DFT results

[HSE06 on r²SCAN geometries] amorphous In-Ga-Zn oxide (In:Ga:Zn = 10:1:1), O atom (bonded to 3 In and 1 Ga; 3.37 Å from the defect) at an O vacancy with one H 3.6 Å away (charge -1; as H on metal; the missing O was bonded to 3 In and 1 Zn; the metals nearest to the vacant site are In at 1.7 Å, In at 2.0 Å, In at 2.3 Å, In at 3.5 Å and In at 3.9 Å) (remark: such values missed their lab check; a learned potential made the glass; it may ionize in a larger cell; metals trap two of the electrons, and in HSE06 such forms are almost never as stable as charge +1): oxygen-17 quadrupolar coupling C_Q = 3.88 MHz